Calculated properties

Calculations on initially bare α-quartz SiO2(0001), closed by siloxane bridges, after replacing 1.4 O per nm² by S (A = 1.44 nm² per surface cell) with r²SCAN+rVV10 (remark: from a provisional projection) yield a mean S-Si ICOHP for added S bonded to 2 Si of -7.64 eV and an average S–Si ICOBI of added S atoms coordinated to 2 Si of 0.94.